{"compound": "Li2CrHf2S6", "space_group": "C2/m", "method": "r2SCAN shifted to the HSE06 gap", "refractive index n along [100] at λ = 589 nm": 2.48, "refractive index at 589 nm normal to the ab plane": 2.40, "refractive index along the b axis at 589 nm": 2.74}
{"compound": "Mg2Pt3O8", "space_group": "R-3m", "method": "r²SCAN", "bulk-to-shear modulus ratio": 3.33, "longitudinal acoustic velocity [km s⁻¹]": 4.95, "transverse acoustic velocity [km s⁻¹]": 2.29, "average elastic wave velocity vm [km s⁻¹]": 2.58, "θD [K]": 338, "theoretical minimum κL [W/m·K]": 1.0}